Computed values

Hf2O8TiV (Cm) ((001) plane strained biaxially by +2.4%) was studied in DFT (PBEsol), where its longest V–neighbour distance in the first coordination sphere equals 1.665 Å and its lattice strain Δd/d0 of the (001) planes equals -1.331 %.

Ta4VC5 (C2/m) (at 6 GPa) was studied in r2SCAN meta-GGA, where its longest V–neighbour distance in the first coordination sphere equals 2.183 Å and its dilatation ΔV/V equals -1.809 %.

CHf2N3V2 (C2/m) ((100) plane strained biaxially by +1%) was studied in r2SCAN meta-GGA, where its longest V–neighbour distance in the first coordination sphere equals 2.339 Å and its lattice strain Δd/d0 of the (100) planes equals -0.638 %.

N5Nb2Ta2V (Imm2) (pressurized to 4 GPa) was studied in DFT (PBEsol), where its longest V–neighbour distance in the first coordination sphere equals 2.178 Å and its dilatation ΔV/V equals -1.171 %.

NbVO5 (Pnma) (+2.4% biaxial strain in the (001) plane) was studied in DFT (PBEsol), where its longest V–neighbour distance in the first coordination sphere equals 1.761 Å and its lattice strain Δd/d0 of the (001) planes equals -2.904 %.

TaVO5 (P2/m) (at 20 GPa) was studied in DFT (PBEsol), where its longest V–neighbour distance in the first coordination sphere equals 2.006 Å and its dilatation ΔV/V equals -12.40 %.

O4RuV (Cmmm) ((001) plane strained biaxially by +3%) was studied in DFT (PBEsol), where its longest V–neighbour distance in the first coordination sphere equals 1.937 Å and its lattice strain Δd/d0 of the (001) planes equals -2.353 %.

Within DFT (PBEsol), C2N3Nb4V (Cm) ((001) plane strained biaxially by -1%) is found to have a longest V–neighbour distance in the first coordination sphere of 2.267 Å and a lattice strain Δd/d0 of the (001) planes of 0.686 %.

BiMgO5V (P2_1/c) ((001) plane strained biaxially by +0.8%) was studied in DFT (PBEsol), where its longest V–neighbour distance in the first coordination sphere equals 1.736 Å and its lattice strain Δd/d0 of the (001) planes equals -0.691 %.

Within DFT (PBEsol), ordered Zr0.5Ti0.5VO4 (C222) (-1.5% [100] uniaxial strain) is found to have a longest V–neighbour distance in the first coordination sphere of 1.934 Å and a mean ε_trans of 0.656 %.

Within DFT (PBEsol), InS6Sr2V (Pmm2) is found to have a longest V–neighbour distance in the first coordination sphere of 2.414 Å.

Sc2TaVAl2As2 (Pm) (at 6 GPa) was studied in DFT (PBEsol), where its longest V–neighbour distance in the first coordination sphere equals 2.830 Å and its dilatation ΔV/V equals -4.375 %.